{"formula": "aqueous-phase oxidation of SiH(SiH3)2-SiH3 (a model cluster for silicon) by HO2⁻ at the Si-Si bond", "case": "3 further explicit waters, etchant at 1 mol/L, multistep oxidation", "xc": "PBE0-D3(BJ)/SMD//B3LYP-D4", "remark": "this method missed its lab check; the change with temperature is unreliable", "log10 of the Eyring rate constant per bond (s⁻¹) at 80 °C and 1 M etchant": 6.0}
{"formula": "aqueous oxidation of the Si-Si bond of Si(SiH3)(NH2)(OH)-SiH3 (a cluster model of silicon with nitrogen) by HO2⁻", "case": "3 further explicit waters, etchant at 1 mol/L, multistep oxidation", "xc": "r2SCAN-D4/SMD//B3LYP-D4", "remark": "this method missed its lab check; the change with temperature is unreliable", "log10 of the Eyring rate constant per bond (s⁻¹) at 80 °C and 1 M etchant": 8.0}
{"formula": "the aqueous cleavage of the Si-Si bond of SiH2(SiH3)-SiH3 (a cluster model of silicon) by water (helped by HF)", "case": "3 further explicit waters, etchant at 1 mol/L, direct path with no adduct", "xc": "DLPNO-CCSD(T)/CBS//B3LYP-D4 plus ωB97M-V/SMD solvation", "remark": "this method missed its lab check; the change with temperature is unreliable", "log10 of the Eyring rate constant per bond (s⁻¹) at 80 °C and 1 M etchant": -11.5}
{"formula": "In–As hydrolysis (cluster: InCl2(H2O)-AsH2, model for: InAs, reagent and solvent: water)", "case": "3 further explicit waters, in pure water, hydrolysis", "xc": "ωB97M-V/C-PCM//B3LYP-D4", "remark": "this method missed its lab check; the change with temperature is unreliable; the metal has fewer neighbors than in many solids, so may react far more easily than its film; the metal may hold too few waters; ωB97M-V's barriers on metals are below measured ones", "common logarithm of the transition-state theory (TST) rate per bond per second in pure water at 80 °C": -3.3, "common logarithm of the transition-state theory (TST) rate per bond per second in pure water at 160 °C": -2.0}
{"formula": "F⁻-induced Si–Si bond scission in the silicon model cluster Si(OH)3–SiH2OH in water", "case": "3 further explicit waters, etchant at 1 mol/L, associative path", "xc": "PBE0-D3(BJ)/SMD//B3LYP-D4", "remark": "this method missed its lab check; the change with temperature is unreliable; a lower path may exist", "log10 of the Eyring rate constant per bond (s⁻¹) at 80 °C and 1 M etchant": 1.9}
{"formula": "aqueous-phase hydrolysis of the Ge-O linkage by H3O⁺ in the Ge(OH)3-OGe(OH)3 cluster representing GeO2", "case": "3 further explicit waters, etchant at 1 mol/L, associative path", "xc": "PBE0-D3(BJ)/SMD//B3LYP-D4", "remark": "this method missed its lab check; the change with temperature is unreliable; probably too high, as the hydronium must stay beside the bond", "log10 of the Eyring rate constant per bond (s⁻¹) at 80 °C and 1 M etchant": 3.1, "log10 of the Eyring rate constant per bond (s⁻¹) at 160 °C and 1 M etchant": 2.8}
{"formula": "Si–N bond-breaking reaction of Si(OH)3-N(SiH3)2 (a cluster representing silicon nitride) with HF and acetic acid in water", "case": "3 further explicit waters, etchant at 1 mol/L, its parts already together, associative path", "xc": "PBE0-D3(BJ)/SMD//B3LYP-D4", "remark": "this method missed its lab check; the change with temperature is unreliable; ωB97M-V's Si-N barriers are far below those from measured etch rates", "base-10 logarithm of the per-bond Eyring rate in s⁻¹ at 80 °C and a pre-associated etchant concentration of 1 mol L⁻¹": 1.4}
{"formula": "Ge–H bond scission by HF2⁻(aq) in the GeH(GeH3)2-H cluster model of germanium", "case": "1 further explicit water, etchant at 1 mol/L, direct path with no adduct", "xc": "PBE0-D3(BJ)/SMD//B3LYP-D4", "remark": "this method missed its lab check; the change with temperature is unreliable; with so few waters the separated reactants lie too high, so the etchant seems too reactive; ωB97M-V's barriers for Ge and SiGe are far above those from measured etch rates", "log10 of the Eyring rate constant per bond (s⁻¹) at 80 °C and 1 M etchant": -8.2}